First-principles data

## a-SiO2 (4.1 OH/nm²), reaction O-H* + MoCl5 → O-MoCl4* + HCl at a full inhibitor layer of dichlorodimethylsilane (bound by SiMe2Cl2 + H* → SiC2H6Cl* + HCl; 2.8 per nm²), 1.45 nm² cell, gas at 10 Pa
transition-state theory on rev-vdW-DF2//r2SCAN+rVV10 results
remark: not checked against measurements; one patch of a glass that a learned potential made; the slab has a lower form; with estimated vibrations
Arrhenius activation energy of the reaction from the adsorbed state (400 °C): 1.25 eV
log10 of the rate constant of the reaction from the adsorbed state in s⁻¹ (400 °C): 1.4
log10 of the reverse rate constant in s⁻¹ (400 °C): 7.1
log10 of the reaction probability per collision (400 °C): -12.8

## niobium disilicide (NbSi2) (P6222, No. 180), Si monovacancy
r2SCAN + transition-state theory with r2SCAN vibrations results
remark: this method missed its lab check on diffusion in compounds
log10 of the defect's own diffusion coefficient in cm²/s at 300 °C (along c): -9.6

## amorphous Ga-Zn oxide (Ga:Zn = 1:1), Zn atom (bonded to 4 O; 3.69 Å from the defect) at an O vacancy holding one H (charge +1; as H on metal; the missing O was bonded to 3 Ga; nearest metals Ga at 1.7 Å, Ga at 2.0 Å, Ga at 2.7 Å, Zn at 3.2 Å and Zn at 3.2 Å)
LAK on r2SCAN geometries results
remark: such values missed their lab check; a learned potential made the glass
quadrupole coupling C_Q of ⁶⁷Zn: 15.7 MHz

## non-crystalline InGaZnO4 formed by cooling at 3 kelvin per picosecond, O atom (bonded to 2 In and 1 Zn; 2.70 Å from the defect) at an O vacancy holding one H (charge -1; as H on metal; the missing O was bonded to 2 In and 1 Ga; nearest metals Ga at 1.7 Å, In at 1.8 Å, In at 2.2 Å, Ga at 3.3 Å and Zn at 3.5 Å)
LAK on r2SCAN geometries results
remark: such values missed their lab check; a learned potential made the glass; it may ionize in a larger cell; metals trap two of the electrons, and in HSE06 such forms are almost never as stable as charge +1; the sign means little, as η is near 1
quadrupole coupling C_Q of ¹⁷O: -3.21 MHz

## clean (0001) facet of Ru, reaction MeSH → SMe* + H* (by S-H scission; MeSH = methanethiol), 1.01 nm² cell
RPBE//r2SCAN+rVV10 results
remark: not checked against measurements
reaction energy (from the separated reactants to the adsorbed products): -1.99 eV

## gaseous OsH2⁻, quartet, anion of: osmium dihydride
ωB97X-D3(BJ) results
Os-H distance (center to ligand): 1.763 Å
H-Os-H angle: 179 degrees

## disilicon dinitride oxide (Si2N2O) (Cmc21, No. 36), interstitial H next to a substitutional P impurity at the Si site, charge -1, spin 1/2, about C1 symmetry, nucleus: Si with 1 O at 1.62 Å and 3 N at 1.73 to 1.74 Å, 3.11 Å from the atom with the most spin
HSE results
remark: this charge is never the stable one; the isotropic part lacks core polarization
principal ²⁹Si hyperfine value (smallest in size): -16.5 MHz
principal ²⁹Si hyperfine value (middle in size): -16.9 MHz
principal ²⁹Si hyperfine value (largest in size): -21.5 MHz

## bare β-Si3N4(0001), C atom (bonded to 2 C and N) of intact adsorbed aniline, coverage 0.67 per nm²
r2SCAN ΔSCF on r2SCAN+rVV10 geometries results
remark: its lab check passed, but had no case like this; the surface is metastable, as it has a lower form
core-level C 1s binding energy (from the vacuum level of the adsorbate-free surface, calibrated to one measured line): 291.15 eV

## Sc(C5H7O2)3(cr), molecular crystal, space group Pbca, 8 formula units per primitive cell, hypothetical packing copied from the V analogue
rev-vdW-DF2 results
mean Sc-O bond length: 2.102 Å
shortest intermolecular O-H contact: 2.33 Å
shortest intermolecular C-C contact: 3.30 Å
shortest intermolecular C-H contact: 2.81 Å
shortest intermolecular Sc-C contact: 4.15 Å

## the gas-phase reaction CH2C(NH2)NH2 → CH2C(NH)NH2 + H
ωB97M(2)//PBE0-D3(BJ) results
reaction enthalpy at 298 K: 362.2 kJ/mol

## unsupported (011) nanosheet comprising 8 cationic layers of orthorhombic Pca21-ZrO2, polar axis c, with 1 × (F⁻ added on the positive face and O replaced by F on the negative face) per 38 Å² cell
one-shot HSE06 on r2SCAN+rVV10 orbitals and geometries results
remark: this method missed its lab check; the k-mesh can miss a band edge
ionisation energy (from the bulk band edge, polarization's positive face): 9.24 eV
ionisation energy (from the bulk band edge, polarization's negative face): 7.28 eV

## ruthenocene on clean Al(111), coverage 0.91 per nm², intact
r2SCAN+rVV10 results
work function change on adsorption: -0.41 eV